DFT results

| formula | space group | theory | magnetic moment [μB/atom] |
|---|---|---|---|
| KBF4 | I41/amd | r²SCAN+rVV10 | 0.00 |